r²SCAN+D3(BJ) run on WSeCl4 [P-1] finished: density ρ = 4.206 g/cm3, mean nearest-neighbour distance = 2.272 Å, lattice parameter a = 6.101 Å, lattice parameter b = 6.985 Å, c-axis lattice parameter = 8.254 Å, mean distance between the Se site and its first-shell neighbors = 2.214 Å
MACE-MPA-0 (machine-learned potential) run on GaInCdSe2Te2 [C2, no. 5] finished: formation enthalpy = -0.5 eV per atom